Simulation summary

Q: What does BEEF-vdW on rescaled rev-vdW-DF2 geometries give for B in place of one Si atom 0.5 Å below the Si-terminated tetragonal WSi2(112) surface (remark: the same calculation in rev-vdW-DF2 missed its lab check on pure metals)?
A: The substitution energy (B taken from gaseous BH3 minus 3/2 H2, Si returned to solid Si) is -0.16 eV and the segregation energy (from the like site 4.4 Å deep, negative if this site is favored) is -0.95 eV.

Q: What does r2SCAN give for the Mo_In defect in c-In2O3 (Wyckoff 24d, CN = 6 (O), d_avg = 2.19 Å)?
A: The distance from the Mo atom to its nearest neighbour, O (charge +3) is 1.86 Å, the displacement of the Mo atom from the lattice site (charge +3) is 0.06 Å, the distance from the Mo atom to its nearest neighbour, O (charge +2) is 1.90 Å, the displacement of the Mo atom from the lattice site (charge +2) is 0.04 Å, the distance from the Mo atom to its nearest neighbour, O (charge +1) is 2.01 Å and the displacement of the Mo atom from the lattice site (charge +1) is 0.02 Å.

Q: What does HSE06 ΔSCF on r2SCAN geometries give for the metal atom (of those within 4 Å) whose 1s level changes most at an O vacancy (charge +2) in low-density amorphous InGaZnO4 (5.24 g/cm³) (remark: not checked against measurements; a learned potential made the glass; some sites include a lasting rearrangement of the glass)?
A: The scatter (1σ) of the core-level Ga 2p binding-energy shift (over 7 sites where that is Ga) is 0.73 eV.

Q: What does optB88-vdW//r2SCAN+rVV10 give for the reaction APTES → Si(OEt)2(C3H8N)* + OEt* (APTES = (3-aminopropyl)triethoxysilane) on bare W(110) (1.13 nm² cell) (remark: r2SCAN+rVV10 missed its lab check on barriers)?
A: The transition-state energy (relative to the separated reactants) is -2.57 eV and the largest barrier from a minimum on the path itself is 0.16 eV.

Task: estimate the ωB97M-V/SMD//B3LYP-D4 result for the reaction of Si(OH)3-OH with HF in water that breaks the Si-O bond (2 additional explicit H₂O, etchant at 1 mol L⁻¹, associative reaction path) (remark: this method missed its lab check).
Answer: Gibbs energy of the reactant complex relative to the separated reactants (25 °C) 23.4 kJ/mol, Gibbs energy of the first transition state relative to the separated reactants (Si-F forms and 2 H transfers, 25 °C) 65.5 kJ/mol, Gibbs energy of the first intermediate relative to the separated reactants (adduct, 25 °C) 53.7 kJ/mol, Gibbs energy of the second intermediate relative to the separated reactants (adduct, 25 °C) 22.2 kJ/mol, Gibbs energy of the third transition state relative to the separated reactants (Si-O breaks, 25 °C) 23.3 kJ/mol and Gibbs energy of the product complex relative to the separated reactants (25 °C) -3.3 kJ/mol

Task: estimate the HSE06 result for the W_i defect in zinc blende Ge0.5Si0.5 (remark: a lower state may be missing; spin-orbit coupling matters here, and is left out; less sure for a partly filled d or f shell; this method missed its lab check).
Answer: transition level above valence band (+1/0) 0.31 eV and transition level below conduction band (+1/0) 0.78 eV

Q: What does optB88-vdW//rev-vdW-DF2 give for Al adatom layer on Al/Rh-terminated RhAl(110) (1.01 nm² of surface per periodic cell) (remark: not checked against measurements; lies above a mixture of thinner and denser layers in rev-vdW-DF2)?
A: The mean formation energy per adsorbate (5.9 per nm², against Al(s)) is -0.44 eV, the mean formation energy per adsorbate (7.9 per nm², against Al(s)) is -0.42 eV and the mean formation energy per adsorbate (9.9 per nm², against Al(s)) is -0.40 eV.

Q: What does transition-state theory on HSE06-D3(BJ)//r2SCAN+rVV10 give for the etch step (*O)3Si(OH) + HF(g) + HF(g) → (*O)2SiF(OH) + *OH + HF(g) (HF breaking the Si-O back bond, with a second HF as the proton's relay) on amorphous SiO2 surface bearing 4.1 OH per square nanometre (Si site with initial Si–O bond lengths of 1.60, 1.63, 1.64 and 1.64 Å, cell area 1.45 nm²) (remark: r2SCAN+rVV10 missed its lab check on barriers; one patch of a glass that a learned potential made; one site of one small amorphous model; the surface is metastable, as it has a lower form)?
A: The log10 of the rate constant of crossing the barrier in s⁻¹ (from the adsorbed state, 25 °C) is -5.1, the log10 of the rate constant of crossing the barrier in s⁻¹ (from the adsorbed state, 250 °C) is 2.2 and the log10 of the rate constant of crossing the barrier in s⁻¹ (from the adsorbed state, 600 °C) is 6.0.